First-principles data

MACE-MPA-0+D3(BJ) (machine-learned potential) predicts that ZnSc2SnN4 (I-4) has an incompressibility of 128 GPa.
AM05 gives LuSr2AsO6 (C2/m, No. 12) (remark: doubtful) a me* of 0.50 mₑ.
HSE06 hybrid DFT predicts that RhCr (Pmma, No. 51) has an average DOS within approximately ±0.2 eV of the Fermi level of 0.832 states/eV per atom and a mean Fermi speed of 4.347 10⁵ m/s.
GGA-PBEsol predicts that InSc2Sb (R-3m, No. 166) has an incompressibility of 62 GPa.
DFT-LDA gives ordered K0.5Na0.5CuSe (P-3m1, No. 164) a me* of 0.09 mₑ.
PET-MAD-S 1.6 (machine-learned potential) predicts that AuCa2O2I (R-3m, No. 166) has a volume per atom of 22 Å³ per atom.
GGA-PBEsol gives Rh3Ru5 (Amm2, No. 38) an incompressibility of 330 GPa.
r2SCAN meta-GGA gives In2AlMg (I-4m2, No. 119) (ε_biax = +1.5% in the (001) plane) a volume per atom of 22 Å³ per atom.
MS2 predicts that Cu2BrI (P42cm) has an orientationally averaged effective hole mass (harmonic average) of 0.814 mₑ.
MACE-MPA-0 (machine-learned potential) gives CuAlTi2 (P4/mmm, No. 123) (in the unit cell of Ti2AlAg) (remark: without LO-TO splitting) an ω_max(Γ) of 256 1/cm.
r2SCAN meta-GGA gives ZnPb3Se4 (P4/mmm, No. 123) a formation enthalpy of -0.6 eV atom⁻¹.
DFT-LDA predicts that ordered GaP0.25As0.25Sb0.5 (Pmm2, No. 25) (remark: doubtful: the gap is so narrow that the bands may be inverted) has an orientationally averaged effective hole mass (harmonic average) of 0.048 mₑ.